Relaxed structures from a DFT study of a free-standing (010) film of 6 cation layers cut from polar orthorhombic (Pca21) Hf0.5Zr0.5O2; polar axis c, Hf and Zr in alternate planes, with 2 H2O taken up on each face per 27 Å² cell

They can include metastable forms, forms that only their symmetry keeps from distorting, and reference structures, such as a clean host or a free molecule. Many lattices were held, and may come from another functional. Learned potentials proposed many of the starting structures, and made any amorphous part.

A film (8 H, 6 Hf, 28 O and 6 Zr atoms), relaxed in r2SCAN+rVV10:
48
Lattice="5.0614 0 0 -0.0189 5.2481 0 0 0 30.5" pbc="T T F"
H 4.855 3.655 7.01
H 2.285 4.239 7.018
O 3.982 3.28 7.239
H 4.18 0.42 7.299
H 1.641 2.152 7.266
O 1.426 4.616 7.274
O 4.323 0.631 8.227
O 1.776 1.998 8.205
Hf 1.204 0.166 9.089
Zr 3.737 2.505 9.065
O 5.038 3.884 10.012
O 2.49 4.034 10.006
O 2.474 1.3 10.448
O 5.022 1.372 10.444
Hf 1.243 2.811 11.383
Zr 3.763 5.109 11.392
O 3.111 3.291 12.334
O 0.588 4.573 12.363
O 3.123 0.67 13.133
O 0.601 1.946 13.106
Hf 1.262 0.191 14.088
Zr 3.785 2.477 14.077
O -0.007 3.883 15.043
O 2.506 4.031 15.041
O 0.002 1.259 15.458
O 2.515 1.406 15.459
Hf 1.253 2.815 16.412
Zr 3.776 5.101 16.424
O 3.114 3.294 17.367
O 0.593 4.571 17.394
O 0.599 1.949 18.137
O 3.122 0.668 18.166
Hf 1.254 0.188 19.117
Zr 3.774 2.485 19.108
O 2.466 3.924 20.052
O 5.014 3.996 20.056
O 5.049 1.26 20.488
O 2.501 1.411 20.494
Hf 1.197 2.791 21.411
Zr 3.73 5.129 21.435
O 4.316 3.255 22.274
O 1.768 4.622 22.295
O 1.437 1.993 23.226
H 4.173 3.044 23.201
H 1.633 4.777 23.234
O 3.994 0.657 23.261
H 4.867 1.031 23.49
H 2.296 1.616 23.482

A film (8 H, 6 Hf, 28 O and 6 Zr atoms), relaxed in r2SCAN+rVV10:
48
Lattice="5.0614 0 0 -0.0189 5.2481 0 0 0 30.6" pbc="T T F"
H 3.204 3.718 7.018
H 0.736 4.175 7.011
O 4.015 3.273 7.331
H 4.109 0.374 7.423
H 1.582 2.146 7.379
O 1.518 4.628 7.368
O 4.301 0.622 8.332
O 1.744 1.995 8.314
Hf 1.2 0.155 9.186
Zr 3.73 2.498 9.159
O 5.041 3.872 10.11
O 2.494 4.029 10.108
O 2.483 1.301 10.539
O 5.031 1.355 10.537
Hf 1.247 2.802 11.48
Zr 3.767 5.103 11.489
O 3.113 3.285 12.433
O 0.59 4.563 12.461
O 3.123 0.663 13.228
O 0.601 1.937 13.202
Hf 1.264 0.183 14.186
Zr 3.787 2.47 14.174
O -0.005 3.875 15.14
O 2.508 4.024 15.139
O 0.005 1.251 15.555
O 2.517 1.399 15.556
Hf 1.255 2.808 16.51
Zr 3.778 5.093 16.521
O 3.116 3.286 17.466
O 0.595 4.562 17.492
O 0.601 1.941 18.235
O 3.124 0.66 18.264
Hf 1.257 0.179 19.215
Zr 3.776 2.477 19.207
O 2.469 3.916 20.151
O 5.017 3.987 20.156
O 5.051 1.251 20.587
O 2.504 1.402 20.593
Hf 1.199 2.781 21.51
Zr 3.732 5.12 21.534
O 4.318 3.246 22.373
O 1.771 4.613 22.394
O 1.441 1.985 23.325
H 4.174 3.033 23.3
H 1.636 4.766 23.334
O 3.997 0.648 23.36
H 4.87 1.022 23.589
H 2.3 1.606 23.582
